First-principles data

At the RPBE on rescaled r2SCAN geometries level, Ar bound to the Ti vacancy in cubic NTi (Fm-3m) (remark: not checked against measurements; the small cell strains the interstitial, raising its energy) shows a log₁₀(N_vac/N_host) for a trapped Ar fraction of 0.5 at T = 100 °C of -77.6, a log₁₀(N_vac/N_host) for a trapped Ar fraction of 0.5 at T = 400 °C of -42.5 and a log₁₀(N_vac/N_host) for a trapped Ar fraction of 0.5 at T = 800 °C of -26.2.
According to RPBE on rescaled r2SCAN geometries, Ar bound to the Cu vacancy in tetragonal Al2Cu (I4/mcm) (remark: not checked against measurements; the small cell strains the interstitial, raising its energy) has a log₁₀(N_vac/N_host) for a trapped Ar fraction of 0.5 at T = 100 °C of -22.7, a log₁₀(N_vac/N_host) for a trapped Ar fraction of 0.5 at T = 400 °C of -13.1 and a log₁₀(N_vac/N_host) for a trapped Ar fraction of 0.5 at T = 800 °C of -8.7.